DFT results

HgCdSn2Sb4 (I-4, tetragonal) | PET-OMat-S (machine-learned potential) | stiffness matrix element C44 18.80 GPa | Poisson's ratio (Voigt–Reuss–Hill average) 0.349 | longitudinal wave velocity of the polycrystalline aggregate 3.015 km/s | v_t (polycrystal) 1.451 km/s | Θ_D (elastic) 146.6 K
ZrTi5W2Zn4 (I4/mmm, tetragonal) | GGA-PBEsol | bulk modulus 139 GPa
RbCd5 (P6/mmm) | BEEF-vdW | volume per atom 31.0 A^3/atom
Sc2Ru3Ir (R-3m) | HSE06 | density of states within about 0.4 eV of the Fermi energy 0.618 states/eV per atom
Pd3Ag2AuO6 (P2/m, monoclinic) | MACE-MPA-0 (machine-learned potential) | volume per atom 14.0 A^3/atom
BaAgZn2Ga (Imm2, orthorhombic) | r2SCAN+SOC | formation energy per atom -0.27 eV atom⁻¹
RuRh3 (P-6m2) | GGA-PBEsol | Θ_D (elastic) 453.1 K [experiment: Rh0.75Ru0.25 (alloy, Fm-3m): Debye temperature = 396.9 K (calorimetric, from 1.4 to 4.2 K data, low-temperature specific heat)]
CuAu3Ag8 (C2/m, monoclinic) | r²SCAN | volume per atom 16.9 A^3/atom
VWO5 (Amm2, orthorhombic), at the lattice parameters of RuWO5 | PBEsol+DMFT | largest screened d-shell local moment in the paramagnetic phase 0.873 μ_B | largest instantaneous d-shell moment m_inst 1.583 μ_B | effective mass enhancement 3.259
KIn3Br4 (Cmmm) | GGA-PBEsol | formation energy per atom -0.97 eV atom⁻¹
Cu2Sb-type MnAlGe (P4/nmm, tetragonal), external pressure of 15 GPa | r²SCAN | net magnetic moment μ 0.73 μB/atom [experiment: MnAlGe (Cu2Sb type, P4/nmm) at ambient pressure: saturation moment per atom = 0.567 μB (spontaneous moment)]
BaAg2S2 (P-3m1, trigonal) | PBE0+SOC | computed minimum direct energy gap 2.702 eV
BeZn4S5 (I-4m2) | r²SCAN | volume per atom 18.5 A^3/atom
Al3BN2P2 (P-4m2), +2.4% biaxial strain in the (001) plane, other dimensions held | GGA-PBEsol (remark: without LO-TO splitting) | highest-frequency Γ mode without LO–TO splitting 681 cm⁻¹
MgRh2CuB (P4/mmm, tetragonal) | GGA-PBEsol | resistivity ρ at 300 K 21.1 μΩ-cm
InGaSSe (C2/m, monoclinic) | r²SCAN | average electron effective mass 0.28 m_0
Sr3SnSe4 (Cmmm, orthorhombic) | TASK | computed minimum direct energy gap 2.869 eV
CaSnAs2O8 (C2/m, monoclinic), at the lattice parameters of CaSnP2O8 | r²SCAN (remark: without LO-TO splitting) | highest-frequency Γ mode without LO–TO splitting 967 cm⁻¹
CdHgMg5S7 (R3m, rhombohedral) | PET-OMAD-S+D3(BJ) (machine-learned potential) | wavenumber of the lowest-lying optical phonon at the Brillouin zone centre (negative if imaginary) 19.42 cm⁻¹
Sc2InAlN4 (P3m1, trigonal) | PET-OMAD-S (machine-learned potential) (remark: without LO-TO splitting) | highest-frequency Γ mode without LO–TO splitting 715 cm⁻¹
calcite-type MgCO3, ε_biax = +0.75% in the (0001) plane | GLLB-SC | average electron effective mass 1.76 m_0
ZrIn2Zn (I4/mmm) | HSE06 | wavenumber of the lowest-lying optical phonon at the Brillouin zone centre (negative if imaginary) 74.57 cm⁻¹
V3PdN (Pm-3m, cubic) | LDA | formation energy per atom -0.81 eV atom⁻¹
L10 AuCu, -1% axial strain in the [100] direction | r²SCAN | wavenumber of the lowest-lying optical phonon at the Brillouin zone centre (negative if imaginary) 133.8 cm⁻¹
CaCdSi (P63/mmc, hexagonal) | HSE06 | stiffness matrix element C33 52.26 GPa | stiffness matrix element C44 34.27 GPa | Poisson's ratio (Voigt–Reuss–Hill average) 0.212 | longitudinal wave velocity of the polycrystalline aggregate 4.799 km/s | v_t (polycrystal) 2.901 km/s | Θ_D (elastic) 332.2 K
I2BrF (C2/m, monoclinic) | BEEF-vdW | volume per atom 40.6 A^3/atom
CaCuTeF (P4/nmm, tetragonal) | SCAN+rVV10 | formation energy per atom -2.06 eV atom⁻¹
Y3AlO (Pm-3m, cubic) | GGA-PBEsol | polarization-averaged intraband plasma energy 4.059 eV | product of resistivity and electron mean free path, averaged over directions 14.54 10⁻¹⁶ Ω m² | Poisson's ratio (Voigt–Reuss–Hill average) 0.245 | longitudinal wave velocity of the polycrystalline aggregate 5.748 km/s | v_t (polycrystal) 3.339 km/s | Θ_D (elastic) 403.5 K
RbK2TeH (P4/mmm, tetragonal) | MACE-MPA-0 (machine-learned potential) | formation energy per atom -0.71 eV atom⁻¹
FrLi3S2 (P-3m1, trigonal) | DD-RSH-CAM+SOC | computed electronic band gap 5.03 eV
HfGaAs (P4/nmm, tetragonal) | LDA | density of states within about 0.2 eV of the Fermi energy 0.544 states/eV per atom
rutile SnO2 (P42/mnm, tetragonal), ε_biax = -0.75% in the (100) plane | GGA-PBEsol (remark: without LO-TO splitting) | highest-frequency Γ mode without LO–TO splitting 738 cm⁻¹ [experiment: unstrained SnO2 (rutile, P42/mnm): highest zone-centre phonon = 777 cm⁻¹ (single crystal, B2g mode)]